Simulation summary

We ran r²SCAN on r²SCAN+rVV10 geometries on a C atom (bonded to 3 H and C; one of 5 alike) of intact adsorbed Nb(OEt)5 on (0001)-oriented α-Al2O3 with its surface hydroxylated to 15.3 bridging OH per nm² (coverage 0.73 per nm²) and found that its Bader charge of C (ground state) is 0.03 e, its Bader charge of C (with the core hole, counting its charge) is -1.10 e, its adsorbate's gain of Bader electrons with the core hole (which overstates the charge transfer) is 0.08 and its range of the initial-state C 1s shifts over the like atoms (highest less lowest) is 0.28 eV.
We ran r²SCAN on r²SCAN+rVV10 geometries on a C atom (bonded to O, and to N and Ga of the surface) of intact adsorbed CO on GaN(10-10) (clean surface) (coverage 1.01 per nm²) and found that its Bader charge of C (ground state) is 1.27 e, its Bader charge of C (with the core hole, counting its charge) is 0.28 e and its adsorbate's gain of Bader electrons with the core hole (which overstates the charge transfer) is 1.26.
We ran r²SCAN on r²SCAN+rVV10 geometries on a C atom (in C5O5W; bonded to O and W; C-O 1.15 Å, C-W 1.96 Å) of the adsorbed product of the step W(CO)6 → W(CO)5* + CO on silanol-terminated SiO2 (α-cristobalite, (101) face) with 4.9 single ≡Si–OH sites per nm² (coverage 0.61 per nm²) (remark: the product may have lower forms) and found that its Bader charge of C (ground state) is 0.80 e, its Bader charge of C (with the core hole, counting its charge) is 0.23 e and its adsorbate's gain of Bader electrons with the core hole (which overstates the charge transfer) is 0.08.
We ran r2SCAN on C migration by the interstitial mechanism in Ta5N6 [P63/mcm] (at rest C takes a site of N and pushes that atom out, at the highest saddle for diffusion in three dimensions, C next to 3 N and 4 Ta) (remark: the real crystal is probably full of vacancies, unlike this ideal one) and found that its Bader charge of C is -1.08 e and its Bader volume of C is 7.3 Å³.
When a C atom (bonded to 3 H and Si; one of 5 alike) of intact adsorbed SiMe3(NHSiMe3) on bare Ta(110) (coverage 0.81 per nm²) is calculated with r²SCAN on r²SCAN+rVV10 geometries (remark: the hole is probably overscreened in this small cell; a charge-transfer final state, so the main line may lie higher), the Bader charge of C (with the core hole, counting its charge) is -1.40 e and the adsorbate's gain of Bader electrons with the core hole (which overstates the charge transfer) is 0.48.
We ran r²SCAN on r²SCAN+rVV10 geometries on a C atom (bonded to 3 H and C; C-C 1.50 Å) of intact adsorbed Si(OEt)4 on fluorinated (-111) surface of monoclinic HfO2 with 18.3 F atoms per nm² (coverage 0.76 per nm²) (remark: the surface is metastable, as it has a lower form; a bond of the surface opens) and found that its Bader charge of C (ground state) is 0.07 e, its Bader charge of C (with the core hole, counting its charge) is -1.10 e and its adsorbate's gain of Bader electrons with the core hole (which overstates the charge transfer) is 0.05.
We ran r²SCAN on r²SCAN+rVV10 geometries on a C atom (bonded to H and 2 C) of intact adsorbed acetylacetone (enol) on pristine bixbyite-type In2O3(111) (coverage 0.56 per nm²) (remark: at best metastable, as a reacted form is lower) and found that its Bader charge of C (ground state) is 0.03 e, its Bader charge of C (with the core hole, counting its charge) is -1.23 e and its adsorbate's gain of Bader electrons with the core hole (which overstates the charge transfer) is 0.24.
We ran r²SCAN on r²SCAN+rVV10 geometries on a C atom (in C5H5Ni; bonded to H, 2 C and Ni; one of 5 alike) of the adsorbed product of the step Si-H* + NiCp2 → Si-Ni(C5H5)* + CpH on dimerized Si(100) (2×1) with a monolayer of H, one on each dimer atom (coverage 0.85 per nm²) (remark: the product may have lower forms; less sure, as electrons probably drifted into a level that the hole pulls down) and found that its Bader charge of C (with the core hole, counting its charge) is -1.21 e and its adsorbate's gain of Bader electrons with the core hole (which overstates the charge transfer) is 0.49.